Formula, Symmetry, Case, lab value, Method, Remark, Result
Ga3Te2Se, C2/m, "sheet, 1 layer", -, LDA, -, formation energy -0.36 eV/atom
NbW₂, No. 69, "(010) face, 6.8 Å thick film", -, PBE, -, density of states within about 0.2 eV of the Fermi level 1.125 states/eV per atom
Ba₂SrCdGe₄Si, No. 8, -, -, HSE06, -, calculated band gap 0.00 eV
orthorhombic Sb₂Se₃, -, -, "smallest direct gap 1.17 eV (orthorhombic, 298 K)", PBE0@PBE, -, calculated smallest direct gap 1.890 eV
Li3Cl2Br, I4/mmm, -, -, LDA, -, bulk modulus 36 GPa
Si₄C, No. 160, -, -, Tersoff (force field), -, volume 15.7 Å³/atom
HfTaN₂, No. 187, "(112̄0) face, 9.1 Å thick film", -, PBE, -, mean distance to the nearest neighbour 2.141 Å; distance between the film's outermost nuclei 7.629 Å; shortest distance between two atoms 2.019 Å
L12 Fe₃Pt, -, "(111) face, 6.5 Å thick film", -, PBEsol, -, work function 4.93 eV
CaSnF₆, No. 148, "Ga replacing Sn, 1 out of 4", -, rSCAN, doubtful: it includes the strain energy of another functional's geometry, substitution energy 3.42 eV
AlInGa₄N₆, No. 35, -, -, PBEsol, doubtful, hole mass (harmonic mean over directions) 0.276 m_e
AuAl, -, "(100) film, about 13 Å thick, with Sn for the outermost Al", -, PBEsol, -, work function 4.22 eV
CuPt-ordered In₀.₅Ga₀.₅Sb, No. 160, "(112̄0) face, 9.1 Å thick film", -, PBE, -, mean distance to the nearest neighbour 2.731 Å; distance between the film's outermost nuclei 7.741 Å; shortest distance between two atoms 2.677 Å
CuPt-ordered In₀.₅Al₀.₅P, -, "(112̄0) face, 6.1 Å thick film", -, PBE, -, mean distance to the nearest neighbour 2.403 Å; distance between the film's outermost nuclei 4.657 Å; shortest distance between two atoms 2.340 Å
L1₀-ordered AgAu, -, -, -, PBEsol, -, "resistivity times mean free path, ρλ (along c) 9.788 10⁻¹⁶ Ω m²; energy of mixing from Au and Ag in the Fm-3m structure -62.82 meV/atom"
Fe₃Co₃Pd₂PtNi₃, No. 6, -, -, PBEsol, -, volume 11.8 Å³/atom
Sr₂Ag₂AsPb, No. 187, -, -, revPBE+D3(BJ), -, calculated band gap 0.00 eV
ordered Sn₀.₇₅Ge₀.₂₅O₂, No. 65, "neutral Sn-site vacancy (site 1 of 2), 24-atom host supercell", -, vdW-DF-C09, -, net spin moment of the cell 3.982 μB; largest spin moment on one atom 0.711 μB
Sc2InAlN4, Pmm2, "neutral In vacancy, 32-atom cell", -, PBEsol, "doubtful: the moment doesn't fit the electron count, so bands are partly filled on this k-mesh", net spin moment of the cell 1.825 μB; largest spin moment on one atom 0.186 μB
Ta₂NbIr, No. 225, "(110) face, 4.5 Å thick film", -, LDA, -, density of states within about 0.2 eV of the Fermi level 1.080 states/eV per atom
Al4InGaTe3Se3, -, sheet, -, r²SCAN, -, calculated band gap 2.16 eV
B2 AlRu, Pm-3m, "Ag substituting for Ru, 1 in 16", -, PBEsol, -, lattice constant a 2.988 Å; mean distance from the doped site to its 8 nearest neighbours 2.671 Å; change in volume per atom 0.785 %
CoPdNi, No. 107, "(110) face, 3.7 Å thick film", -, PBEsol, -, work function 4.99 eV
In₃GaN₂As₂, No. 35, -, -, RPBE, -, density of states within about 0.4 eV of the Fermi level 0.165 states/eV per atom
ordered Sn₀.₂₅Si₀.₂₅Ge₀.₅, No. 156, "In replacing Sn (site 3 of 3), 1 out of 9", -, PBEsol, -, lattice constant a 4.111 Å; lattice constant c 20.29 Å; mean distance from the doped site to its 4 nearest neighbours 2.560 Å; change in volume per atom -0.592 %
Sn, -, "thin film exposing the (111) face, approx. thickness 8 Å, Sb instead of the outermost Sn", -, r²SCAN, -, density of states within about 0.2 eV of the Fermi level 0.553 states/eV per atom
orthorhombic Mo₂C, -, "(010) face, 12.1 Å thick film", -, PBEsol, -, density of states within about 0.2 eV of the Fermi level 0.656 states/eV per atom
Sc₂Sb₂SeTe₅, No. 8, "(010) face, 8.0 Å thick film", -, PBE, -, electron affinity 4.44 eV
TaMo₃, No. 225, -, -, PET-MAD-S 1.6 (machine-learned potential), -, bulk modulus 179 GPa
TiMoN, No. 109, "(110) face, 4.4 Å thick film", -, MACE-MPA-0 (machine-learned potential), -, surface energy 2.36 J/m2
PbBr₂, No. 186, "freestanding sheet, 2L", -, r2SCAN+rVV10, doubtful, hole mass (harmonic mean over directions) 2.732 m_e
Hf₂S₃O, No. 4, "(001) face, 6.6 Å thick film", -, CHGNet 0.3.0 (machine-learned potential), -, surface energy 0.49 J/m2
ordered Hf₀.₇₅Zr₀.₂₅O₂, No. 1, "neutral Hf-site vacancy (site 1 of 3), relative to the pure elements, supercell of 24 atoms", -, revPBE, doubtful: it includes the strain energy of another functional's geometry, formation energy 15.31 eV